{"compound": "monoclinic AgInSe₂O₈", "space_group": "C2/m", "method": "r2SCAN meta-GGA", "electron band mass [m_0]": 0.41}
{"compound": "tetragonal AgCuAl₄", "space_group": "P4/mmm", "method": "r2SCAN meta-GGA", "atomic volume [Å³/atom]": 17}